{"compound": "hexagonal Nb₃S₄", "space_group": "P6₃/m", "system": "substitutional Te impurity at the S site (Te_S) (6-fold site), 1/16 substitution", "method": "DFT-PBEsol", "DOS near E_F (about ±0.4 eV) [states/eV per atom]": 0.421}
{"compound": "Ru7Rh5", "space_group": "P3m1", "system": "Fe substituting for Rh (site 4 of 5), 20% Fe", "method": "DFT (LDA)", "DOS near E_F (about ±0.4 eV) [states/eV per atom]": 1.063, "spin polarization around the Fermi energy [%]": -0.36, "net spin magnetisation per cell [Bohr magnetons]": 1.81, "largest atomic spin magnetic moment [Bohr magnetons]": 2.089}
{"compound": "orthorhombic ZnNiGaO₄", "space_group": "Imma", "method": "DFT-r2SCAN", "DOS near E_F (about ±0.4 eV) [states/eV per atom]": 0.172, "spin polarization around the Fermi energy [%]": 99.89, "largest atomic spin magnetic moment [Bohr magnetons]": 0.915}
{"compound": "cubic Sr₂FeNbO₆", "space_group": "Fm-3m", "system": "substitutional Ge impurity at the Fe site (Ge_Fe), 1/4 substitution", "method": "optPBE-vdW", "DOS near E_F (about ±0.4 eV) [states/eV per atom]": 0.190, "spin polarization around the Fermi energy [%]": -68.64, "net spin magnetisation per cell [Bohr magnetons]": 13.99, "largest atomic spin magnetic moment [Bohr magnetons]": 3.863}
{"compound": "tetragonal YTiPt₆", "space_group": "P4/mmm", "method": "DFT-PBEsol", "DOS near E_F (about ±0.4 eV) [states/eV per atom]": 0.460}
{"compound": "trigonal Ca₃In₄Ge₂", "space_group": "P31m", "system": "substitutional Pb impurity at the In site (Pb_In) (12-fold site), 1/12 substitution", "method": "DFT-HSE06", "DOS near E_F (about ±0.4 eV) [states/eV per atom]": 0.310}
{"compound": "trigonal Pt₂Al₃", "space_group": "P-3m1", "system": "substitutional W impurity at the Al site (W_Al) (11-fold site), 1/27 substitution", "method": "DFT (LDA)", "DOS near E_F (about ±0.4 eV) [states/eV per atom]": 0.241}
{"compound": "rhombohedral Mo₂GaC", "space_group": "R3m", "system": "substitutional N impurity at the C site (N_C), 1/7 substitution", "method": "DFT (LDA)", "DOS near E_F (about ±0.4 eV) [states/eV per atom]": 0.596}
{"compound": "La2Pd3NiGa2", "space_group": "P3m1", "system": "neutral Pd interstitial, 32-atom cell", "method": "DFT-HSE06", "remark": "doubtful: a label or description may not fit the structure that was computed", "DOS near E_F (about ±0.4 eV) [states/eV per atom]": 0.470}
{"compound": "Sr4RuMnO8", "space_group": "Cmmm", "system": "N substituting for O (next to 1 Mn), 1 in 16", "method": "DFT-HSE06", "remark": "not the ground state", "DOS near E_F (about ±0.4 eV) [states/eV per atom]": 0.059, "net spin magnetisation per cell [Bohr magnetons]": 12.04, "largest atomic spin magnetic moment [Bohr magnetons]": 3.050}
{"compound": "monoclinic V₂Ru₃Ir₃", "space_group": "Pm", "system": "neutral vacancy on the Ir sublattice (v_Ir) (site 2 of 3), 32-atom host supercell", "method": "r²SCAN+SOC", "DOS near E_F (about ±0.4 eV) [states/eV per atom]": 0.931}
{"compound": "monoclinic Sn₆GaGe₈C₃", "space_group": "Cm", "system": "short dopant–dopant distance", "method": "DFT-r2SCAN", "DOS near E_F (about ±0.4 eV) [states/eV per atom]": 0.117}
{"compound": "monoclinic HfTiTe₄", "space_group": "P2/m", "system": "substitutional In impurity at the Hf site (In_Hf), 1/4 substitution", "method": "HSEsol", "DOS near E_F (about ±0.4 eV) [states/eV per atom]": 0.206}
{"compound": "L21 TiCo₂Al", "system": "substitutional Fe impurity at the Co site (Fe_Co), 1/16 substitution", "method": "DFT-r2SCAN", "remark": "doubtful", "DOS near E_F (about ±0.4 eV) [states/eV per atom]": 0.334, "spin polarization around the Fermi energy [%]": 76.19, "net spin magnetisation per cell [Bohr magnetons]": 6.999, "largest atomic spin magnetic moment [Bohr magnetons]": 0.918}
{"compound": "rhombohedral BaAu₂Sn", "space_group": "R-3m", "system": "substitutional Zn impurity at the Au site (Zn_Au), 1/16 substitution", "method": "DFT-PBEsol", "DOS near E_F (about ±0.4 eV) [states/eV per atom]": 0.447}
{"compound": "orthorhombic Sc₈Ag₄LiMg₂Cu", "space_group": "Imm2", "method": "SOGGA11", "DOS near E_F (about ±0.4 eV) [states/eV per atom]": 0.978}
{"compound": "AlB2-type VB₂", "system": "substitutional Lu impurity at the vanadium site (Lu_V), 1/8 substitution", "method": "DFT-PBEsol", "DOS near E_F (about ±0.4 eV) [states/eV per atom]": 0.378}
{"compound": "rhombohedral BiRu₃O₆", "space_group": "R3", "system": "substitutional Pb impurity at the Ru site (Pb_Ru) (site 2 of 3), 1/9 substitution", "method": "rMS-RPBEl", "DOS near E_F (about ±0.4 eV) [states/eV per atom]": 0.564}
{"compound": "trigonal Yb₂CN₂O₂", "space_group": "P-3m1", "system": "substitutional Se impurity at the N site (Se_N), 1/8 substitution", "method": "rVV10", "DOS near E_F (about ±0.4 eV) [states/eV per atom]": 0.316}
{"compound": "Hf3ZrTi2N6", "space_group": "P4/mmm", "system": "neutral Zr-on-Ti antisite, 48-atom cell", "method": "DFT-r2SCAN", "DOS near E_F (about ±0.4 eV) [states/eV per atom]": 0.373}
{"compound": "tetragonal Mn₃N₂", "space_group": "I4/mmm", "system": "substitutional Ca impurity at the Mn site (Ca_Mn) (5-fold site), 1/24 substitution", "method": "DFT-r2SCAN", "DOS near E_F (about ±0.4 eV) [states/eV per atom]": 0.387, "spin polarization around the Fermi energy [%]": 11.69, "net spin magnetisation per cell [Bohr magnetons]": 3.835, "largest atomic spin magnetic moment [Bohr magnetons]": 3.424}
{"compound": "TaW3S5Te3", "space_group": "Pm", "method": "DFT-HSE06", "DOS near E_F (about ±0.4 eV) [states/eV per atom]": 0.317}
{"compound": "tetragonal HfPdIn₂", "space_group": "P4/mmm", "system": "substitutional Ga impurity at the In site (Ga_In), 1/16 substitution", "method": "DFT-r2SCAN", "DOS near E_F (about ±0.4 eV) [states/eV per atom]": 0.381}
{"compound": "monoclinic AgZnGaSe₃", "space_group": "Cm", "system": "neutral Se on the Ag site (Se_Ag), 36-atom host supercell", "method": "DFT-PBEsol", "DOS near E_F (about ±0.4 eV) [states/eV per atom]": 0.099}